DFT results

Task: estimate the r2SCAN result for a Ga atom (bonded to 4 O; 3.19 Å from the defect) at an O vacancy holding one H (charge -1; as H on metal; the missing O was bonded to 2 Ga and 1 Zn; nearest metals Ga at 1.5 Å, Ga at 1.5 Å, Zn at 2.0 Å, Zn at 3.8 Å and In at 3.8 Å) in amorphous InGaZnO4 (a-InGaZnO4) (remark: such values missed their lab check; a learned potential made the glass; metals trap two of the electrons, and in HSE06 such forms are almost never as stable as charge +1).
Answer: ⁷¹Ga QCC (C_Q) 13.0 MHz and EFG tensor asymmetry 0.23

Q: What does LAK on r2SCAN geometries give for a Ga atom (bonded to 4 O; to 5 O without the defect; 2.05 Å from the defect) at an O vacancy (charge +2; the missing O was bonded to 3 Ga; nearest metals Ga at 1.8 Å, Ga at 2.0 Å, Ga at 2.3 Å, Ga at 2.5 Å and Ga at 3.2 Å) in amorphous oxide of In and Ga in the atomic ratio 1:5 (remark: such values missed their lab check; a learned potential made the glass; includes a lasting rearrangement of the glass; the sign means little, as η is near 1)?
A: The ⁷¹Ga QCC (C_Q) is -22.2 MHz.

Task: estimate the r2SCAN with semicore states result for a Ga atom (bonded to 4 O at 1.82 to 1.87 Å) in amorphous Ga-Zn oxide (Ga:Zn = 2:1) (defect-free, quenched sample 3) (remark: such values missed their lab check; a learned potential made the glass).
Answer: ⁷¹Ga QCC (C_Q) -12.1 MHz

Q: What does r2SCAN give for a Ga atom (bonded to 4 O; to 5 O without the defect; 2.06 Å from the defect) at an O vacancy (charge +2; the missing O was bonded to 2 In, 1 Ga and 1 Zn; nearest metals Ga at 2.1 Å, Zn at 2.4 Å, In at 2.4 Å, In at 2.7 Å and Ga at 3.0 Å) in amorphous In-Ga-Zn oxide (In:Ga:Zn = 2:1:2) (remark: such values missed their lab check; a learned potential made the glass; includes a lasting rearrangement of the glass)?
A: The ⁷¹Ga QCC (C_Q) is -21.1 MHz and the EFG tensor asymmetry is 0.37.

Task: estimate the r2SCAN with semicore states result for a Ga atom (bonded to 5 O at 1.86 to 1.96 Å) in amorphous multicomponent oxide with In, Ga and Zn cations in a mole ratio of 1:2:1 (pristine structure from quench run 5) (remark: such values missed their lab check; a learned potential made the glass).
Answer: ⁷¹Ga QCC (C_Q) 8.8 MHz

Task: estimate the HSE06 on r2SCAN geometries result for a Ga atom (bonded to 5 O; to 4 O without the defect; 2.87 Å from the defect) at an O vacancy holding two H (charge +2; as one H on metal and a hydroxyl; the missing O was bonded to 3 Ga; nearest metals Ga at 1.8 Å, Ga at 1.8 Å, Ga at 2.3 Å, Ga at 2.9 Å and Ga at 3.3 Å) in amorphous Ga2O3 (a-Ga2O3) (remark: such values missed their lab check; a learned potential made the glass).
Answer: ⁷¹Ga QCC (C_Q) 10.4 MHz

Q: What does HSE06 on r2SCAN geometries give for a Ga atom (neighbours O at 1.83, 1.86 and 1.91 Å; H at 1.60 Å; nearest metal In at 2.94 Å; 1.6 Å from the defect) at an O vacancy with one H 2.0 Å away (charge -1; as H on metal; the missing O was bonded to 3 In and 1 Ga; the metals nearest to the vacant site are Ga at 1.8 Å, In at 1.8 Å, In at 2.2 Å, In at 2.4 Å and Ga at 3.8 Å) in amorphous multicomponent oxide with In, Ga and Zn cations in a mole ratio of 3:2:1 (remark: such values missed their lab check; a learned potential made the glass; it may ionize in a larger cell; metals trap two of the electrons, and in HSE06 such forms are almost never as stable as charge +1)?
A: The ⁷¹Ga QCC (C_Q) is -20.5 MHz and the EFG tensor asymmetry is 0.72.

Q: What does LAK on r2SCAN geometries give for a Ga atom (bonded to 4 O; 3.39 Å from the defect) at an O vacancy (charge 0; the missing O was bonded to 2 Ga and 1 Zn; nearest metals Ga at 0.9 Å, Ga at 2.0 Å, Zn at 2.2 Å, Zn at 2.9 Å and Ga at 3.2 Å) in amorphous multicomponent oxide with In, Ga and Zn cations in a mole ratio of 2:3:1 (remark: such values missed their lab check; a learned potential made the glass; includes a lasting rearrangement of the glass)?
A: The ⁷¹Ga QCC (C_Q) is 10.3 MHz.

Q: What does LAK on r2SCAN geometries give for a Ga atom (bonded to 4 O; 3.12 Å from the defect) at interstitial H (charge +1; as a hydroxyl; nearest metals Ga at 2.5 Å, In at 2.6 Å, In at 2.9 Å, Ga at 3.1 Å and Ga at 3.2 Å) in amorphous oxide of In and Ga in the atomic ratio 1:1 (remark: such values missed their lab check; a learned potential made the glass)?
A: The ⁷¹Ga QCC (C_Q) is 12.9 MHz.

Q: What does HSE06 on r2SCAN geometries give for a Ga atom (bonded to 4 O; 2.90 Å from the defect) at an O vacancy holding one H (charge +1; as H on metal; the missing O was bonded to 1 Ga and 2 Zn; nearest metals Zn at 1.7 Å, Zn at 2.0 Å, Ga at 2.9 Å, Ga at 3.0 Å and Ga at 3.4 Å) in amorphous oxide of Ga and Zn in the atomic ratio 1:1 (remark: such values missed their lab check; a learned potential made the glass)?
A: The ⁷¹Ga QCC (C_Q) is 34.8 MHz.

Q: What does r2SCAN give for a Ga atom (bonded to 5 O; 2.95 Å from the defect) at interstitial H (charge -1; as H on metal; nearest metals In at 2.0 Å, In at 2.0 Å, Ga at 3.0 Å, Ga at 3.2 Å and In at 3.5 Å) in amorphous oxide of In and Ga in the atomic ratio 2:1 (remark: such values missed their lab check; a learned potential made the glass; usually not the lowest form at this charge; includes a lasting rearrangement of the glass)?
A: The ⁷¹Ga QCC (C_Q) is -28.2 MHz and the EFG tensor asymmetry is 0.18.

Q: What does r2SCAN with semicore states give for a Ga atom (bonded to 4 O at 1.84 to 1.93 Å) in amorphous multicomponent oxide with In, Ga and Zn cations in a mole ratio of 1:4:1 (pristine structure from quench run 4) (remark: such values missed their lab check; a learned potential made the glass; the sign means little, as η is near 1)?
A: The ⁷¹Ga QCC (C_Q) is -18.2 MHz.

Q: What does HSE06 on r2SCAN geometries give for a Ga atom (bonded to 4 O; 3.38 Å from the defect) at interstitial H (charge +1; as a hydroxyl; nearest metals Ga at 2.3 Å, Ga at 2.3 Å, Ga at 2.5 Å, Ga at 3.3 Å and Ga at 3.3 Å) in amorphous oxide of Ga and Zn in the atomic ratio 5:1 (remark: such values missed their lab check; a learned potential made the glass)?
A: The ⁷¹Ga QCC (C_Q) is 19.7 MHz.

Q: What does HSE06 on r2SCAN geometries give for a Ga atom (bonded to 4 O; 2.52 Å from the defect) at an O vacancy holding two H (charge +2; as one H on metal and a hydroxyl; the missing O was bonded to 2 Ga; nearest metals Ga at 1.8 Å, Ga at 2.0 Å, Ga at 2.7 Å, In at 3.3 Å and In at 3.5 Å) in amorphous oxide of In and Ga in the atomic ratio 1:2 (remark: such values missed their lab check; a learned potential made the glass)?
A: The ⁷¹Ga QCC (C_Q) is -20.6 MHz.

Task: estimate the HSE06 on r2SCAN geometries result for a Ga atom (bonded to 4 O; 3.72 Å from the defect) at an O vacancy (charge 0; the missing O was bonded to 4 Zn; nearest metals Zn at 1.4 Å, Zn at 1.4 Å, Zn at 1.7 Å, Zn at 3.1 Å and Zn at 3.4 Å) in amorphous oxide of Ga and Zn in the atomic ratio 1:2 (remark: such values missed their lab check; a learned potential made the glass).
Answer: ⁷¹Ga QCC (C_Q) 19.9 MHz